Computed values

HSE gives CTe2 [Pa-3] (at 2 GPa) a theoretical band gap of 1.26 eV.
vdW-DF2 gives Ti2WB2 [P4/mbm] a theoretical band gap of 0.00 eV.
MACE-MPA-0 (machine-learned potential) predicts that PdRuF6 [P312] has a shear modulus (Hill average) of 19.34 GPa, a Young's modulus (Hill average) of 50.32 GPa, an elastic constant C11 of 66.00 GPa, an elastic constant C12 of 30.63 GPa, an elastic constant C13 of 28.47 GPa and an elastic constant C33 of 72.79 GPa.
r²SCAN gives orthorhombic In3Ir3NbTa2 [Amm2] a volume of 17.2 Å³/atom.
HSE gives Cd3Sn2S3Te2 [R3m] a density of states within about 0.2 eV of the Fermi level of 0.030 states/eV per atom.
r²SCAN predicts that cubic K2SnBr6 [Fm-3m] has a mean electron mass of 0.34 m_e.
rev-vdW-DF2 gives Hg3GeO4 [P1] (+1.5% biaxial strain in the (100) plane, other dimensions held) (remark: doubtful) a hole mass (harmonic mean over directions) of 1.189 m_e.
PBEsol+DMFT gives hexagonal Cu3V [P6_3/mmc] (remark: not the ground state) a largest lasting moment of a d shell in the paramagnet of 2.458 μB and a largest instantaneous moment of a d shell of 2.922 μB.
rev-vdW-DF2 predicts that tetragonal Pb5Sn3 [P4/mmm] (remark: without LO-TO splitting) has a top optical phonon of 84 cm-1.
rev-vdW-DF2 gives rhombohedral Hf2PtTe6 [R-3] a density of states within about 0.2 eV of the Fermi level of 0.391 states/eV per atom, a shear modulus (Hill average) of 12.49 GPa, a Young's modulus (Hill average) of 32.20 GPa, an elastic constant C11 of 56.93 GPa, an elastic constant C12 of 22.70 GPa and an elastic constant C13 of 13.57 GPa.
GGA-PBEsol predicts that CsMg4SbAs2 [P4/mmm] (+2% biaxial strain in the (100) plane, other dimensions held) has a mean electron mass of 0.17 m_e.
r²SCAN+D3(BJ) gives monoclinic Hf2Te6Ti [C2/m] (ε_biax = +1% in the (100) plane) a volume of 30.7 Å³/atom.
HSE predicts that rhombohedral ordered Ca3Mo0.5W0.5O6 [R-3] (+3% [11-20] uniaxial strain, lateral dimensions fixed) has a theoretical smallest direct gap of 4.093 eV.
r²SCAN gives monoclinic CaI4Tl2 [C2/m] a mean electron mass of 0.47 m_e.
SevenNet-l3i5 (machine-learned potential) predicts that tetragonal AlMg6Sn [P4/mmm] has a lowest optical phonon at the zone centre (negative if imaginary) of 58.88 cm⁻¹.
r²SCAN-L predicts that orthorhombic ordered Ba0.25Ca0.75O [Cmmm] (at 4.5 gigapascals) has a volume of 15.0 Å³/atom.
SevenNet-0 (machine-learned potential) predicts that Pb2SnS3 [Immm] (started as Imm2) has a shear modulus (Hill average) of 21.04 GPa, a Young's modulus (Hill average) of 55.31 GPa, a Poisson's ratio (Hill average) of 0.315, a longitudinal speed of sound in a polycrystal of 3.432 km/s, a transverse speed of sound in a polycrystal of 1.785 km/s and an elastic Debye temperature of 199.8 K.
revTPSS gives orthorhombic ordered PbMg0.5Zn0.5Se2 [Pmmm] (at the lattice parameters of Pb2CdZnSe4) a density of states within about 0.2 eV of the Fermi level of 0.152 states/eV per atom.
PET-OMat-S (machine-learned potential) gives monoclinic Co3Ni2V [C2/m] an energy of formation of -0.08 eV/atom.
BLYP predicts that Ti2PtNiSi2 [R3m] has a volume of 16.5 Å³/atom.
GGA-PBEsol predicts that trigonal Mg4S3Te3Zn2 [P3m1] has an elastic Debye temperature of 244.2 K.
HSE06+D3(BJ) gives triclinic C10H22MgN4O16P4 [P-1] (at 2 gigapascals) (remark: doubtful) a mean electron mass of 6.56 m_e.
GGA-PBEsol gives rhombohedral Ba3Se4Zn [R-3c] a shear modulus (Hill average) of 20.88 GPa, a Young's modulus (Hill average) of 53.16 GPa, an elastic constant C11 of 76.44 GPa, an elastic constant C12 of 26.09 GPa and an elastic constant C13 of 19.68 GPa.
GGA-PBEsol predicts that tetragonal Mg2O4Si [I-42d] has a lowest optical phonon at the zone centre (negative if imaginary) of 121.9 cm⁻¹, a mean electronic relative permittivity of 2.816, a long-wavelength refractive index (mean over directions) of 1.678 and a birefringence (extraordinary less ordinary index) of -0.015. When Mg2O4Si (forsterite) is measured, the refractive index is 1.67 (at 589 nm, single value for birefringent crystal). When Mg2O4Si (forsterite, Pnma) is measured, the size of the birefringence is 0.035 (at 589 nm, gamma minus alpha).